Calculated properties

PBEsol gives Zr2BS MAX phase a shear elastic modulus of 108 GPa and a modulus of elasticity in tension of 262 GPa.

r2SCAN+rVV10 gives La6UO12 (R-3) a shear elastic modulus of 54 GPa and a modulus of elasticity in tension of 142 GPa.

r2SCAN gives Ag8Ta(BC4N4)7(CN)4 (R3, no. 146) a shear elastic modulus of 3 GPa and a modulus of elasticity in tension of 8 GPa.

r2SCAN gives YAu2Si2 (I4/mmm, no. 139) a shear elastic modulus of 49 GPa and a modulus of elasticity in tension of 130 GPa.

r2SCAN gives BaCo2(AsO4)2 (R-3, no. 148) a shear elastic modulus of 40 GPa and a modulus of elasticity in tension of 100 GPa.

r2SCAN predicts that SrRh2Zn9 (I41/amd) has a shear elastic modulus of 37 GPa and a modulus of elasticity in tension of 98 GPa.

r2SCAN gives KPd2 (Fd-3m, no. 227) a shear elastic modulus of 34 GPa and a modulus of elasticity in tension of 89 GPa.

r2SCAN gives Fe8PdGa7Te8O48 (C2, no. 5) a shear elastic modulus of 93 GPa and a modulus of elasticity in tension of 239 GPa.

r2SCAN+rVV10 gives BaAs2P (C2/m, no. 12) a shear elastic modulus of 25 GPa and a modulus of elasticity in tension of 62 GPa.

r2SCAN+rVV10 predicts that K2AuSb (Cmcm, no. 63) has a shear elastic modulus of 9 GPa and a modulus of elasticity in tension of 24 GPa.

r2SCAN+rVV10 predicts that CuSn2 (Fm-3m, no. 225) has a shear elastic modulus of 13 GPa and a modulus of elasticity in tension of 37 GPa.

r2SCAN+rVV10 predicts that SrHgIn3 (I4mm, no. 107) has a shear elastic modulus of 21 GPa and a modulus of elasticity in tension of 55 GPa.